First-principles data

compound & symmetry & theory & lowest Γ-point phonon frequency excluding acoustic modes (imaginary reported as negative) [cm⁻¹] \\
\hline
Li4PbSb2 & R-3m & DFT-PBEsol & 56.63 \\